| crystal | space group | system | method | result |
|---|---|---|---|---|
| intermetallic SrMg2Cd2 | I4/mmm, No. 139 | wavelength: 282, thickness: 10 | r2SCAN+rVV10 | chroma in the L*a*b* color space 11; planar-surface αs 26 %; visible light transmittance of a film 10 nm thick 38 %; hyperbolic bandwidth 0.00 eV; reflectance difference between polarizations at 282 nm 3 points |
| intermetallic SrMg3Tl | P4/nmm, No. 129 | wavelength: 300, thickness: 10 | DFT-PBEsol | chroma in the L*a*b* color space 4; planar-surface αs 28 %; T_vis (10 nm film) 18 %; hyperbolic bandwidth 0.00 eV |
| Cu2Te2I | Immm | wavelength: 1500, thickness: 10 | r2SCAN+rVV10 | chroma in the L*a*b* color space 17; planar-surface αs 50 %; T_vis (10 nm film) 84 %; hyperbolic bandwidth 1.75 eV |
| NbPb4Se2 (niobium lead selenide) | P3m1, No. 156 | wavelength: 633, thickness: 10 | r2SCAN+rVV10 | chroma in the L*a*b* color space 1; planar-surface αs 33 %; visible light transmittance of a film 10 nm thick 21 %; hyperbolic bandwidth 0.34 eV; reflectance difference between polarizations at 633 nm 5 points |
| Ag2Te3Se | P-3m1, No. 164 | wavelength: 633, thickness: 10 | DFT-PBEsol | chroma in the L*a*b* color space 1; planar-surface αs 22 %; visible light transmittance of a film 10 nm thick 18 %; hyperbolic bandwidth 0.00 eV; reflectance difference between polarizations at 633 nm 7 points; average 400–700 nm optical absorption per particle volume for a small spherical nanoparticle in water 12.0 μm² per μm³ |
| tetragonal GeP | - | wavelength: 800, thickness: 10 | DFT-PBEsol | chroma in the L*a*b* color space 9; planar-surface αs 36 %; visible light transmittance of a film 10 nm thick 15 %; hyperbolic bandwidth 0.57 eV; reflectance difference between polarizations at 800 nm 23 points |
| YCuGe2 (yttrium copper germanide) | Cmcm, No. 63 | wavelength: 633, thickness: 10 | DFT (r2SCAN) | chroma in the L*a*b* color space 5; planar-surface αs 38 %; T_vis (10 nm film) 22 %; hyperbolic bandwidth 0.00 eV |
| BaIn2Ga2 | I4/mmm | wavelength: 633, thickness: 10 | DFT (r2SCAN) | chroma in the L*a*b* color space 5; planar-surface αs 38 %; visible light transmittance of a film 10 nm thick 15 %; hyperbolic bandwidth 0.00 eV; reflectance difference between polarizations at 633 nm 1 points |